With DFT-r2SCAN, we obtain for Ga1 In1 Sn2 (space group #123) a N(E_F) including spin-orbit coupling of 0.47 per eV per atom.
Calculations on Ca1 P1 Pt3 (space group #107) with DFT-r2SCAN yield a N(E_F) including spin-orbit coupling of 0.60 per eV per atom and an atomization energy per atom with SOC of 5.10 eV per atom.
Calculations on IrZn2 (space group P4/mmm) with DFT-r2SCAN yield a N(E_F) including spin-orbit coupling of 0.35 per eV per atom and an atomization energy per atom with SOC of 3.37 eV per atom.
With DFT-r2SCAN, we obtain for Ir1 Ni1 Sc1 (space group #74) a N(E_F) including spin-orbit coupling of 0.89 per eV per atom and an atomization energy per atom with SOC of 5.72 eV per atom.
Calculations on Al4 Au1 Si2 Y1 (space group #166) with DFT-r2SCAN yield a N(E_F) including spin-orbit coupling of 0.20 per eV per atom.
Calculations on Au5 Ba2 In3 (space group #72) with DFT-r2SCAN yield a N(E_F) including spin-orbit coupling of 0.41 per eV per atom.
With DFT-r2SCAN, we obtain for Ni5 Pt4 (space group #12) a N(E_F) including spin-orbit coupling of 1.07 per eV per atom and an atomization energy per atom with SOC of 4.91 eV per atom.
With DFT-r2SCAN, we obtain for PdHg4 (space group Im-3m) a N(E_F) including spin-orbit coupling of 0.23 per eV per atom.
Calculations on B2 C2 Mo3 Ta1 (space group #38) with DFT-r2SCAN yield a N(E_F) including spin-orbit coupling of 0.25 per eV per atom.
With DFT-r2SCAN, we obtain for Au1 Cu1 Ta1 (space group #187) a N(E_F) including spin-orbit coupling of 0.32 per eV per atom.
With DFT-r2SCAN, we obtain for Au4 In1 Sb2 (space group #2) a N(E_F) including spin-orbit coupling of 0.36 per eV per atom.
With DFT-r2SCAN, we obtain for Ag2 Bi1 Ga2 (space group #139) a N(E_F) including spin-orbit coupling of 0.39 per eV per atom.
Calculations on Mn1 Pt3 (space group #194) with DFT-r2SCAN yield a N(E_F) including spin-orbit coupling of 0.71 per eV per atom and an atomization energy per atom with SOC of 5.12 eV per atom.
Calculations on Ti1 W1 Zr1 (space group #74) with DFT-r2SCAN yield a N(E_F) including spin-orbit coupling of 1.16 per eV per atom and an atomization energy per atom with SOC of 5.92 eV per atom.
With DFT-r2SCAN, we obtain for La2AuGa (space group Amm2) a N(E_F) including spin-orbit coupling of 0.79 per eV per atom.
With DFT-r2SCAN, we obtain for Mg2Pd3Au (space group Cmmm) a N(E_F) including spin-orbit coupling of 0.25 per eV per atom.
With DFT-r2SCAN, we obtain for W2MoB (space group Cmcm) a N(E_F) including spin-orbit coupling of 0.51 per eV per atom.
With DFT-r2SCAN, we obtain for Ga3 Hf3 Pd2 Rh1 (space group #174) a N(E_F) including spin-orbit coupling of 0.23 per eV per atom.
With DFT-r2SCAN, we obtain for In3 Ir1 Mg3 Pd2 (space group #189) a N(E_F) including spin-orbit coupling of 0.34 per eV per atom.
Calculations on Ag1 Ba4 I2 Tl1 (space group #10) with r2SCAN+rVV10 yield a N(E_F) including spin-orbit coupling of 0.55 per eV per atom.
With DFT-r2SCAN, we obtain for Ce1 Ge3 Ir1 (space group #107) a N(E_F) including spin-orbit coupling of 0.29 per eV per atom.
With DFT-r2SCAN, we obtain for Cu1 Hf1 Pt1 Rh1 (space group #47) a N(E_F) including spin-orbit coupling of 0.15 per eV per atom and an atomization energy per atom with SOC of 5.92 eV per atom.
With DFT-r2SCAN, we obtain for Mo3 V1 W1 (space group #63) a N(E_F) including spin-orbit coupling of 0.42 per eV per atom.
Calculations on Cu2Au3Ga (space group Cmmm) with DFT-r2SCAN yield a N(E_F) including spin-orbit coupling of 0.30 per eV per atom.
With DFT-r2SCAN, we obtain for Au4 Rh1 Y5 (space group #123) a N(E_F) including spin-orbit coupling of 0.51 per eV per atom.
Calculations on Ir1 Y1 Zn1 (space group #189) with DFT-r2SCAN yield a N(E_F) including spin-orbit coupling of 0.46 per eV per atom and an atomization energy per atom with SOC of 4.69 eV per atom.
With r2SCAN+rVV10, we obtain for Co1 In1 Sn2 Te1 (space group #123) a N(E_F) including spin-orbit coupling of 0.12 per eV per atom.
Calculations on GdTaSi (space group P4/nmm) with DFT-r2SCAN yield a N(E_F) including spin-orbit coupling of 0.25 per eV per atom.
Calculations on B2 Ir1 Rh1 Sr1 (space group #119) with DFT-r2SCAN yield a N(E_F) including spin-orbit coupling of 0.10 per eV per atom.
Calculations on B1 Ca1 Pt4 (space group #191) with DFT-r2SCAN yield a N(E_F) including spin-orbit coupling of 0.44 per eV per atom and an atomization energy per atom with SOC of 5.50 eV per atom.
Calculations on LaZrSb (space group I4/mmm) with r2SCAN+rVV10 yield a N(E_F) including spin-orbit coupling of 0.76 per eV per atom.
Calculations on Ag2 Au1 Sr8 (space group #12) with DFT-r2SCAN yield a N(E_F) including spin-orbit coupling of 0.89 per eV per atom.